Calculated properties

HSE06 hybrid DFT run on 3C-carborundum in No. 216, -2% uniaxial strain along [110] finished: calculated minimum direct band gap = 5.541 eV [lab value: unstrained SiC (cubic, F-43m): smallest direct gap = 6.0 eV (300 K)]